| compound | symmetry | case | theory | remark | equilibrium activation energy for diffusion by the V vacancy mechanism, relative to its most stable site (V-rich limit) [eV] | equilibrium E_a for V-vacancy-assisted diffusion from the ground-state site, N-rich [eV] |
|---|---|---|---|---|---|---|
| VN | P-6m2 | Sc dissolved, chemical-potential range limited by precipitation of the pure elements or by vacancies forming spontaneously, without other compounds as competing phases | optB86b-vdW on r²SCAN geometries | the same calculation in r2SCAN missed its lab check; this route is in doubt | 6.65 | 3.91 |